Calculated properties

r²SCAN+rVV10 run on Ba₂Au (100) in I4/mcm, 11.8 Å thick layer finished: surface energy σ = 0.4 J/m²